Simulation summary

Q: What does r2SCAN+rVV10 give for a Sr3Ag2Sn3(041) slab (Cmcm)?
A: The work function φ is 2.67 eV.

Q: What does r2SCAN meta-GGA give for Y3Si5 (Fdd2)?
A: The average vacancy-set energy is 1.17 eV.

Q: What does DFT (PBEsol) give for an anti-CdI2-type Ti2O(01-11) slab?
A: The surface formation energy is 1.78 J/m2.

Q: What does r2SCAN meta-GGA give for the (010) surface of NiFeS4 (P21/c)?
A: The surface formation energy is 0.77 J/m2.

Task: estimate the r2SCAN meta-GGA result for a TiNbB2(001) slab (Amm2).
Answer: adsorption energy E_ads of H at the r2SCAN level -0.97 eV, energy of adsorption of OH (r²SCAN meta-GGA) -2.08 eV and difference in adsorption energy (H minus OH) at the r2SCAN level 1.11 eV

Task: estimate the r2SCAN meta-GGA result for Ti8CN2 (C2/m).
Answer: cell volume per atom 13.6 A^3/atom

Task: estimate the HSE06 hybrid DFT result for La16Si23CO72 (Cm).
Answer: theoretical fundamental gap including spin–orbit effects 5.78 eV

Task: estimate the r2SCAN meta-GGA result for interstitial H in LaAuO3 (Pbcm).
Answer: E_b of one added H atom -0.43 eV, relaxation volume Ω_rel of an interstitial hydrogen atom 3.6 Å3 and change in total magnetic moment of the cell on adding one H atom 1 μB

Task: estimate the r2SCAN+rVV10 result for Na3InBi2 (P2_1/c).
Answer: crystal density 5.61 g cm⁻³, energy relative to the most stable decomposition products -49 meV atom⁻¹, cohesive energy (E_coh) 2.28 eV per atom and DOS at E_F 0.00 per eV per atom

Task: estimate the r2SCAN+U result for Ni3Mo2O8(TeO3) (C2/m).
Answer: compression modulus 106 GPa

Q: What does DFT-LDA give for HfCoAl2 (Cmcm)?
A: The compression modulus is 155 GPa.

Task: estimate the BEEF-vdW, on RPBE's structures result for a Ni2GaO4(100) slab (Fd-3m).
Answer: E_ads(H) from BEEF-vdW -1.17 eV

Task: estimate the an optimally tuned hybrid (PBE-based) result for Cd4Te3Se (Pmm2).
Answer: tuned fraction of short-range exact exchange 33.6 % and Wannier spread Ω of the orbital used for tuning 3.58 Å²

Q: What does HSE06 hybrid DFT give for Sr2MnSbO6 (I4/m)?
A: The net spin moment is 0.40 μB per atom.

Task: estimate the r2SCAN meta-GGA result for a L21 Co2NbGa(110) slab (remark: on (110), next to Co and Nb).
Answer: DFT-r2SCAN reaction barrier for H2 dissociation from the adsorbed molecular precursor 0.06 eV, E_FS(H2 dissociation, adjacent fragments, r²SCAN) -2.02 eV and E_TS for H2 dissociation in r2SCAN -0.37 eV

Task: estimate the r2SCAN+U result for the (10-1) surface of LaY15Mo16O48 (Cm).
Answer: surface formation energy 1.69 J/m2